{"compound": "HgTl2PbBr4", "space_group": "C2/m", "system": "(100)-plane biaxial strain: -1.5%", "method": "DFT (PBEsol)", "calculated smallest direct gap [eV]": 1.856}